{"compound": "Mo2Se", "space_group": "P-3m1", "method": "GFN1-xTB (tight binding)", "remark": "doubtful: it relaxed to a cell whose proportions differ from the given one's by over 8%; without LO-TO splitting", "top optical phonon [cm⁻¹]": 691}
{"compound": "CoPd4Zn", "space_group": "P4/mmm", "method": "rVV10", "remark": "without LO-TO splitting", "top optical phonon [cm⁻¹]": 222}
{"compound": "ordered SrZnSi0.5Ge0.5", "space_group": "P-6m2", "method": "PET-OMat-S (machine-learned potential)", "remark": "without LO-TO splitting", "top optical phonon [cm⁻¹]": 273}
{"compound": "TaCo6Ag5", "space_group": "Cmmm", "method": "EAM (force field)", "remark": "doubtful: it relaxed to a cell whose proportions differ from the given one's by over 8%; without LO-TO splitting", "top optical phonon [cm⁻¹]": 242}
{"compound": "Ta2NiMo6", "space_group": "C2/m", "method": "PET-OMat-S (machine-learned potential)", "remark": "without LO-TO splitting", "top optical phonon [cm⁻¹]": 248}
{"compound": "MoCoSi", "space_group": "F-43m", "method": "SevenNet-l3i5 (machine-learned potential)", "remark": "without LO-TO splitting", "top optical phonon [cm⁻¹]": 376}
{"compound": "TiMnIrRu", "space_group": "P4_2/mmc", "method": "PET-OMat-S (machine-learned potential)", "remark": "without LO-TO splitting", "top optical phonon [cm⁻¹]": 327}
{"compound": "HfFe5", "space_group": "F-43m", "method": "r2SCAN", "remark": "without LO-TO splitting", "top optical phonon [cm⁻¹]": 409}
{"compound": "Hf10PdPt", "space_group": "C2/m", "method": "PBEsol", "remark": "without LO-TO splitting", "top optical phonon [cm⁻¹]": 164}
{"compound": "Ti3Mo4", "space_group": "I4/mmm", "method": "HSE06", "remark": "without LO-TO splitting", "top optical phonon [cm⁻¹]": 274}
{"compound": "RhPtAl2", "space_group": "Fm-3m", "method": "PBEsol", "remark": "without LO-TO splitting", "top optical phonon [cm⁻¹]": 318}
{"compound": "RuAu3Al4", "space_group": "P4/mmm", "method": "HSE06", "remark": "without LO-TO splitting", "top optical phonon [cm⁻¹]": 296}